Computed values

formula	symmetry	case	measured	method	remark	result
CaPb4S5 (calcium lead sulfide)	Immm	(100) facet, 8.3 Å thin film	-	HSE06 hybrid DFT	-	calculated VBM–CBM gap 2.28 eV
SnGe11 (tin germanide)	C222	Pb_Sn center, 1/4 substitution	-	DFT-LDA	-	D(E) averaged from about 0.4 eV below to about 0.4 eV above EF 0.052 states/eV per atom
Pd-Au-In compound Pd4AuIn	C2/m	(100) facet, 16.8 Å thin film	-	MGGAC	-	work function 4.45 eV
Ru-Co-Ni-Al compound RuCo2Ni2Al5	P4mm	-	-	r2SCAN meta-GGA	-	total magnetic moment per atom 0.08 Bohr magnetons per atom
Ti3SiO8	P3m1	-	-	GW (G₀W₀@HSE06)	-	calculated VBM–CBM gap 6.75 eV
TiRhP (titanium rhodium phosphide)	P31m	neutral Rh_Ti center, 27-atom supercell, elemental reference states	-	SCAN+rVV10	doubtful: it includes the strain energy of another functional's geometry	E_f 2.00 eV
MgHf4Zn	P4/mmm	(110) surface, 8.9 Å film	-	vdW-DF-cx	-	work function 3.45 eV
Zr3CuAl3Ge2 (zirconium copper aluminum germanide)	P-62m	neutral Vac_Al center, 27-atom host supercell	-	TM	-	D(E) averaged from about 0.4 eV below to about 0.4 eV above EF 0.518 states/eV per atom
CuAl2-type FeGe2	-	-	ordered moment = 1 μB (for Fe, 4.2 K, approximate)	r2SCAN meta-GGA	-	D(E) averaged from about 0.4 eV below to about 0.4 eV above EF 0.388 states/eV per atom; spin polarization P close to the Fermi level -7.09 %; max. atomic spin moment ms 1.683 μB
rock salt GaTe	-	(110) facet, 4.1 Å thin film	-	DFT (PBEsol)	-	D(E) averaged from about 0.2 eV below to about 0.2 eV above EF 0.398 states/eV per atom
Ta2NbO6 (tantalum niobium oxide)	P4_2/mnm	(100) facet, 9.9 Å thin film	-	r²SCAN+D3(BJ)	-	EA 4.68 eV
Mo-Cu-Al compound Mo2CuAl3	P6_3/mmc	-	-	r2SCAN meta-GGA	-	formation enthalpy -0.24 eV per atom
Ti-Au-Al compound TiAuAl	I4mm	(110) facet, 4.1 Å thin film	-	DFT (PBEsol)	-	surface energy γ 1.61 J/m2
orthorhombic CuGeO3	Pmma	-	-	PBEsol+D3(BJ)	-	total magnetic moment per atom 0.19 Bohr magnetons per atom
Ti6Ni7	R-3m	(10-11) surface, 4.0 Å film	-	r²SCAN+rVV10	-	D(E) averaged from about 0.2 eV below to about 0.2 eV above EF 1.350 states/eV per atom
Cu2ZnGeTe4	I-4	-	-	HSE12s	doubtful	calculated largest spacing between adjacent energy levels near the Fermi level 0.598 eV